PBE run on anatase hafnia (space group #141) finished: average electronic part of the relative permittivity = 4.080; vs measured: HfO2 (phase not stated): electronic permittivity = 4 (refractive index squared)
r2SCAN run on NaAgCl2 (space group Pmmn), 2 + 2 superlattice finished: average electronic part of the relative permittivity = 3.329, isotropically averaged refractive index n(λ → ∞) = 1.825